crystal, system, functional, remark, result
an O vacancy near the interface of amorphous Al2O3 on monolayer MoS2, "3.8 Å into the amorphous Al2O3 from interface 2, at a site bonded to 3 Al", HSE06+D3(BJ), one site in one model, total spin moment in charge state 0 0.00 μB; shortest Al-Al distance across the vacancy in charge state 0 2.67 angstrom
extra O atom at an interstitial site near the amorphous HfO2/amorphous In2O3 interface, "1.7 Å into the amorphous HfO2 from interface 2, bonded to 2 In + 1 O at charge +2, bonded to 2 Hf + 1 In at charge -2", HSE06, one site in one model; the defect moves or rebonds away from this site, "total spin moment in charge state -1 1 μB; d(O–Hf), shortest bond of the O atom, q = -1 2.033 angstrom; atomic charge of O in the intrinsic atomic orbital basis, charge state -1 -0.81 e; max. Hirshfeld spin per atom (O, q = -1) 0.53 μB"
O interstitial near the Si(111) interface with SiO2, "0.6 Å into the Si from interface 1, bonded to 2 Si at charge 0, bonded to 2 Si at charge -2", HSE06, one site in one model, "total spin moment in charge state 0 0.00 μB; d(O–Si), shortest bond of the O atom, q = 0 1.622 angstrom; atomic charge of O in the intrinsic atomic orbital basis, charge state 0 -0.89 e"
V_Si near the SiO2/Si0.75Ge0.25(110) interface (Si0.75Ge0.25 pseudomorphic to Si), "8.7 Å into the Si0.75Ge0.25 from interface 1, at a site bonded to 3 Ge + 1 Si", HSE06, one site in one model, "total spin moment in charge state 0 0.00 μB; shortest Si–Ge separation across the vacancy, charge state 0 2.85 angstrom"
an O vacancy with added F near the interface of amorphous Al2O3 on β-Ga2O3(-201), 3.3 Å into the β-Ga2O3 from interface 1, HSE06, one site in one model, "total spin moment in charge state +1 0.00 μB; d(F–Ga), shortest bond of the F atom, q = +1 1.919 angstrom; atomic charge of F in the intrinsic atomic orbital basis, charge state +1 -0.46 e"
interstitial B near the interface of HfO2/SiO2 on Si(001) (model 2), "0.0 Å into the amorphous SiO2 from interface 3, the second interface of SiO2 with HfO2, bonded to 2 O at charge +3, bonded to 2 Hf + 1 O at charge -1", HSE06, one site in one model; a little of the charge lies in the stack's own bands; has a partly filled orbital, "total spin moment in charge state -1 0.00 μB; d(B–O), shortest bond of the B atom, q = -1 1.388 angstrom; atomic charge of B in the intrinsic atomic orbital basis, charge state -1 -0.31 e; max. Hirshfeld spin per atom (B, q = -1) 0.10 μB"
C vacancy near the interface of SiO2 on the (1-100) face of 4H-SiC, "0.2 Å into the 4H-SiC from interface 1, at a site bonded to 1 O + 3 Si", HSE06, one site in one model; the defect moves or rebonds away from this site, "total spin moment in charge state +2 0.00 μB; shortest O–Si separation across the vacancy, charge state +2 1.82 angstrom"
a Ga dangling bond (backed by three N) with Mg in place of the Ga near the interface of Si3N4 on the polar faces of Al0.25Ga0.75N, "0.6 Å into the Al0.25Ga0.75N from interface 1, the metal face, (0001), of Al0.25Ga0.75N against Si3N4", HSE06, one site in one model; the defect moves or rebonds away from this site, "total spin moment in charge state -2 0.00 μB; d(Mg–N), shortest bond of the Mg atom, q = -2 2.049 angstrom; atomic charge of Mg in the intrinsic atomic orbital basis, charge state -2 1.56 e"
"vacant O site with NH introduced, near the interface of amorphous HfO2 on amorphous SiO2", 0.3 Å into the amorphous HfO2 from interface 1, HSE06, one site in one model, "total spin moment in charge state +1 1 μB; max. Hirshfeld spin per atom (N, q = +1) 0.72 μB"
O vacancy near the Al2O3/As-terminated In0.5Ga0.5As(001) interface, "3.0 Å into the amorphous Al2O3 from interface 2, the lower As-terminated (001) face of In0.5Ga0.5As against Al2O3, at a site bonded to 3 Al", HSE06, one site in one model, total spin moment in charge state 0 0.00 μB; shortest Al-Al distance across the vacancy in charge state 0 2.73 angstrom
N on O's site near the interface of amorphous Al2O3 on amorphous InGaZnO4, "0.6 Å into the amorphous InGaZnO4 from interface 2, at a site bonded to 1 Al + 1 Ga + 1 In", HSE06, one site in one model; its depth differs with its charge, "total spin moment in charge state +5 0.00 μB; d(N–O), shortest bond of the N atom, q = +5 1.210 angstrom; atomic charge of N in the intrinsic atomic orbital basis, charge state +5 0.33 e"
extra O atom at an interstitial site near the amorphous Hf0.5Zr0.5O2/amorphous SiO2 interface, "1.2 Å into the amorphous Hf0.5Zr0.5O2 from interface 1, bonded to 3 Zr at charge +1, bonded to 3 Zr at charge -2", HSE06, one site in one model; the defect moves or rebonds away from this site, "total spin moment in charge state 0 0.00 μB; d(O–Zr), shortest bond of the O atom, q = 0 2.038 angstrom; atomic charge of O in the intrinsic atomic orbital basis, charge state 0 -0.77 e"
interstitial H near the interface of HfO2 on GaN(0001), "1.1 Å into the amorphous HfO2 from interface 1, the Ga face, (0001), of GaN against HfO2, bonded to 1 O at charge +1, bonded to 1 Ga + 1 Hf at charge -1", HSE06, "one site in one model; the H stays a proton, with its electrons on the stack's own atoms", "total spin moment in charge state 0 1 μB; d(H–O), shortest bond of the H atom, q = 0 1.000 angstrom; atomic charge of H in the intrinsic atomic orbital basis, charge state 0 0.26 e; max. Hirshfeld spin per atom (Hf, q = 0) 0.38 μB"
In_Al near the a-Al2O3/a-InGaZn4O7 interface, "0.9 Å into the amorphous Al2O3 from interface 2, at a site bonded to 5 O", HSE06, one site in one model, "total spin moment in charge state 0 0.00 μB; d(In–O), shortest bond of the In atom, q = 0 2.012 angstrom; atomic charge of In in the intrinsic atomic orbital basis, charge state 0 1.24 e"
cross-layer C_SeV_Se complex in suspended monolayer 2H-MoSe2, -, HSE06, "such sites, shapes and spins missed their lab check", net spin magnetic moment (q = -1) 1 μB; d_min(C–Mo) in charge state -1 1.96 angstrom; Bader charge of the C atom in charge state -1 -1.19 e; net spin magnetic moment (q = -2) 2 μB; d_min(C–Mo) in charge state -2 1.97 angstrom; Bader charge of the C atom in charge state -2 -1.19 e
extra H atom at an interstitial site near the amorphous ZrO2/amorphous Al2O3 interface, "0.3 Å into the amorphous Al2O3 from interface 2, bonded to 1 O at charge +1, bonded to 2 Zr at charge -1", HSE06, "one site in one model; the H stays a proton, with its electrons on the stack's own atoms", "total spin moment in charge state 0 1 μB; d(H–O), shortest bond of the H atom, q = 0 0.966 angstrom; atomic charge of H in the intrinsic atomic orbital basis, charge state 0 0.37 e; max. Hirshfeld spin per atom (Zr, q = 0) 0.38 μB"